mBJ run on Y5Ga3N8 (C222) (remark: doubtful) finished: mean electron mass = 0.46 electron masses
MS2 run on AlInSc3N5 (R3m), external pressure of 6 GPa finished: volume = 10.8 Å³ per atom
DFT-LDA run on RhAgTl2Cl6 (Fm-3m) finished: calculated band gap = 0.38 eV
PBEsol+DMFT run on Ni6CrSb (P4/mmm), under uniaxial strain of +1.6% in the [110] direction, other dimensions fixed finished: largest lasting moment of a d shell in the paramagnet = 2.643 μB, largest instantaneous moment of a d shell = 3.145 μB
r2SCAN meta-GGA run on SiSn (F-43m), biaxially strained by -0.75% in the (111) plane (remark: doubtful) finished: mean electron mass = 0.14 electron masses
r²SCAN+SOC run on AlSnFe (I4mm), lattice fixed to that of FeGaAl finished: density of states within about 0.2 eV of the Fermi level = 0.137 states/eV per atom, largest spin moment on one atom = 1.192 μB, largest orbital moment on one atom, in size = 0.027 μB
DFT-LDA run on Cd4SSe2Te (Pmm2), external pressure of 2 GPa finished: volume = 27.0 Å³ per atom
MACE-MPA-0 (machine-learned potential) run on KRbH2I4 (I4) finished: transverse speed of sound in a polycrystal = 1.119 km/s, elastic Debye temperature = 110.8 K
r2SCAN meta-GGA run on Cr2MnB4 (Immm) finished: density of states within about 0.2 eV of the Fermi level = 0.500 states/eV per atom, spin polarisation near the Fermi level = 21.50 %, largest spin moment on one atom = 2.525 μB
BLYP run on AgBSi4N4 (P-43m) finished: hole mass (harmonic mean over directions) = 1.283 m_e
DFT (PBEsol) run on CoFe6 (R-3m), external pressure of 1.5 GPa finished: lattice constant a = 3.946 Å, lattice constant c = 16.93 Å, density = 8.596 g/cm³, mean distance to the nearest neighbour = 2.412 Å, shortest distance from Co to its first shell of neighbours = 2.413 Å, longest distance from Co to its first shell of neighbours = 2.416 Å
r2SCAN meta-GGA run on GaIn3As3Sb (Amm2) finished: density = 5.523 g/cm³, mean distance to the nearest neighbour = 2.576 Å, lattice constant a = 4.329 Å, lattice constant b = 8.633 Å, lattice constant c = 12.24 Å, mean distance from the As site to its 4 nearest neighbours = 2.623 Å
DFT-LDA run on SnHf6Si (Pm-3) finished: energy of formation = -0.28 eV per atom
WC run on Sc4GeTe3 (Pm-3m), biaxially strained by +2% in the (001) plane finished: density of states within about 0.2 eV of the Fermi level = 0.479 states/eV per atom, energy relative to the unstrained cell = 10.49 meV/atom, mean in-plane stress, positive in tension = 3.293 GPa
OFR2 run on Ge3Si3C4 (Imm2), +1.5% shear, axes [010] and [100] finished: density of states within about 0.2 eV of the Fermi level = 0.126 states/eV per atom
r2SCAN meta-GGA run on TiNb2WCo2 (I4mm) finished: volume = 14.7 Å³ per atom
DFT (PBEsol) run on Au2Ca (P6/mmm) finished: energy of formation = -0.66 eV per atom
DFT (PBEsol) run on Bi2Ba3S7 (I4/mmm) finished: density of states within about 0.4 eV of the Fermi level = 0.412 states/eV per atom
PET-OMat-S+D3(BJ) (machine-learned potential) run on K2LiAg3V2O8 (P-4), -1% biaxial strain in the (001) plane finished: energy relative to the unstrained cell = 0.437 meV/atom, mean in-plane stress, positive in tension = -0.440 GPa
r²SCAN+D3(BJ) run on C4H5BrN2O (P-1), external pressure of 3 GPa finished: lattice constant a = 6.208 Å, lattice constant b = 6.704 Å, lattice constant c = 6.679 Å, density = 2.431 g/cm³, mean distance to the nearest neighbour = 1.224 Å, shortest distance from H to its first shell of neighbours = 1.006 Å
PBEsol+SOC run on Fe2Hf (Fd-3m) finished: density of states within about 0.2 eV of the Fermi level = 0.852 states/eV per atom, largest spin moment on one atom = 1.702 μB, largest orbital moment on one atom, in size = 0.051 μB
PBEsol+DMFT run on FeBe5 (F-43m), under uniaxial strain of +3% in the [001] direction, other dimensions fixed finished: largest lasting moment of a d shell in the paramagnet = 0.891 μB, largest instantaneous moment of a d shell = 1.792 μB, mass enhancement of the quasiparticles = 1.916
OFR2 run on AlNi2Nb (P4/mmm) finished: energy of formation = -0.44 eV per atom
DFT (PBEsol) run on HfV (Pm-3m), spins up-up-down-down finished: net moment = 0.00 μB per atom
MS-PBEl run on Ni3CoY2Si4 (P-4m2) (remark: doubtful: it includes the strain energy of another functional's geometry) finished: energy of formation = -0.80 eV per atom
DFT (PBEsol) run on RuPrBa2O6 (P4/mmm), uniaxial [100] strain of +1.5% finished: calculated band gap = 0.00 eV
PET-MAD-S 1.6 (machine-learned potential) run on Bi2NaLiTe4 (P2/m) finished: energy of formation = -0.63 eV per atom
HSE06 hybrid DFT run on Co4VHf3 (P4/mmm), +2% biaxial strain parallel to (001), zero out-of-plane strain finished: density of states within about 0.2 eV of the Fermi level = 0.285 states/eV per atom, spin polarisation near the Fermi level = 55.29 %, largest spin moment on one atom = 1.699 μB
HSE03 run on Tl4SSe (C2/m), biaxially strained by -1.6% in the (010) plane finished: calculated band gap = 0.00 eV
HSE06+D3 run on He (helium) (Fm-3m) (remark: doubtful: two programs disagree under rVV10) finished: mean electron mass = 1.12 electron masses
r²SCAN+rVV10 run on MoS2 (moly disulfide) (R-3m) finished: density = 4.529 g/cm³, mean distance to the nearest neighbour = 2.418 Å, lattice constant a = 3.194 Å, lattice constant c = 19.93 Å, mean distance from the Mo site to its 6 nearest neighbours = 2.418 Å [observed: MoS2 (molybdenite, P63/mmc): density = 4.9982 g/cm³ (299 K, X-ray diffraction)]
PBEsol+DMFT run on Ni2PdPt2Co5 (P4/mmm) finished: calculated band gap = 0.00 eV